First-principles data

H_i beneath the ferromagnetic Co(0001) surface, energetically most favourable site 2.15–4.3 Å into the slab, at 2.1 H atoms per square nanometre; BEEF-vdW on rescaled rev-vdW-DF2 geometries; H solution energy relative to half a gas-phase H$_2$ molecule (negative if exothermic) 0.33 eV
C at a subsurface interstitial site of Mo(100), energetically most favourable site 2.15–4.3 Å into the slab, at 1.3 C atoms per square nanometre; r2SCAN+rVV10 on rescaled rev-vdW-DF2 geometries (remark: the same calculation in rev-vdW-DF2 missed its lab check on pure metals); absorption energy (C referenced to gas-phase CH$_4$ − 2 H$_2$, negative = exothermic) 2.31 eV; relative energy vs. surface C 2.40 eV
subsurface interstitial Si under the Al/Ru-terminated RuAl(110) surface, 1.3 Si atoms/nm², most stable site 2.15 to 4.3 Å deep; RPBE on rescaled rev-vdW-DF2 geometries (remark: the same calculation in rev-vdW-DF2 missed its lab check on pure metals; metastable, as a structure with a displaced host atom lies over 1 eV lower); absorption energy (Si taken from solid Si, negative if exothermic) 3.55 eV; relative energy vs. surface Si 4.60 eV
Si at a subsurface interstitial site of Pd(111), energetically most favourable site 2.15–4.3 Å into the slab, at 1.7 Si atoms per square nanometre; rev-vdW-DF2 (remark: this method missed its lab check on pure metals; metastable, as a structure with a displaced host atom lies lower); absorption energy (Si taken from solid Si, negative if exothermic) -0.61 eV; relative energy vs. surface Si 0.72 eV